amorphous SiO2 surface bearing 4.1 OH groups per nm², reaction O-H* + SiMe3(NC4H8) → O-SiMe3* + pyrrolidine (first ligand exchange), 1.45 nm² cell by ωB97M-V//r2SCAN+rVV10 with a CCSD(T) cluster correction (remark: r2SCAN+rVV10 missed its lab check on barriers; a barrierless path may exist; one patch of a glass that a learned potential made; the saddle covers only part of the step) → activation barrier (from an intermediate) 0.41 eV, transition-state energy (relative to the separated reactants) -0.78 eV, reverse barrier (from the adsorbed products) 1.09 eV, overall barrier (largest rise from any state to a later one, desorption included) 0.89 eV
Si0.5Ge0.5(100) 2×1 with a single F bonded to each dimer atom, etch step (*Ge)(*GeF)(*Si)SiF + H(g) → (*Ge)(*Si)SiHF + *GeF• (H• breaking the Si-Ge dimer bond, from the Si side), at a site where one Si atom starts bonded to F at 1.59, Si at 2.36, Ge at 2.39, Ge at 2.47 Å, 1.22 nm² cell by r2SCAN+rVV10 (remark: this method missed its lab check on barriers; no saddle was found; one random arrangement of the alloy; semilocal DFT tends to lower or remove radicals' barriers) → activation barrier (from the start of the path) 0.00 eV
amorphous Si3N4 with 4.3×10¹⁴ cm⁻² NH2 and 4.3×10¹⁴ cm⁻² NH, reaction N-H* + IiPr → N* and (IiPr·H)* (IiPr = 1,3-diisopropylimidazol-2-ylidene), 2.33 nm² cell by optB88-vdW//r2SCAN+rVV10 (remark: r2SCAN+rVV10 missed its lab check on barriers; its edge-sharing tetrahedra may be unusually reactive; one patch of a glass that a learned potential made; the slab has a lower form) → activation barrier (from the adsorbed state) 0.48 eV, transition-state energy (relative to the separated reactants) -0.80 eV
pristine (100) surface of TiN, reaction SiPh(OMe)3 → C9H13O3Si* + H* (by C-H scission, with the H going to the surface's N; SiPh(OMe)3 = trimethoxy(phenyl)silane), 1.16 nm² cell by optB88-vdW//r2SCAN+rVV10 (remark: r2SCAN+rVV10 missed its lab check on barriers; crowded by its periodic images) → activation barrier (from the adsorbed state) 1.44 eV